Formula	Space group	Case	measured	Functional	Remark	Result
LiAu₂Si	Fm-3m	-	-	DFT-HSE06	-	B0 103 GPa
TaNbAsN	Pc	-	-	DFT-r2SCAN	-	lowest q = 0 optical phonon frequency ν_opt (minus sign if imaginary) 121.2 cm^-1
HgNi	Pm-3m	-2.25% biaxial strain in the (001) plane, other dimensions held	-	DFT-PBEsol	without LO-TO splitting	top zone-centre optical mode 211 cm^-1
TaW₄Ti	Cmm2	-	-	DFT-PBEsol	-	ρ(300 K) 19.4 μΩ-cm
normal spinel magnesium indium oxide	-	-	a = 8.81 Å (spinel)	DFT-r2SCAN	-	crystallographic density Dx 5.902 g/cc; avg. NN distance rNN 2.074 Å; length of lattice vector a 8.944 Å; average distance from the Mg site to its 4 nearest neighbors 2.031 Å
Mo₃GaC₂	P6₃/mmc	-	-	DFT-HSE06	-	E_form -0.02 eV per atom
Li2TiCrS4	P2/m	-	-	DFT-PBEsol	-	electronic DOS in a window of about ±0.2 eV centered on the Fermi energy 0.325 states/eV per atom; spin polarisation in the vicinity of the Fermi level -68.14 %; modulus of rigidity (Hill average) 44.11 GPa; E_Hill 108.2 GPa; largest local spin magnetic moment μ_spin 2.462 μ_B; ν (Hill average) 0.227
CuBiS₂	R-3m	-	-	r²SCAN+D4	without LO-TO splitting	top zone-centre optical mode 426 cm^-1
Ir₄SbAs₃Se₄	R3	-	-	SCAN	-	effective mass of electrons 0.40 m0
ZnSi₃	P-6m2	-	-	PET-OMAD-S (machine-learned potential)	-	cell volume per atom 14.3 Å3/atom
FeAuF6	R-3	-	-	vdW-DF-C09	-	net spin moment 0.38 μB/atom
tetragonal strontium hafnate	-	(001) in-plane biaxial strain of +3%	-	PET-OMAD-S+D3(BJ) (machine-learned potential)	-	cell volume per atom 13.8 Å3/atom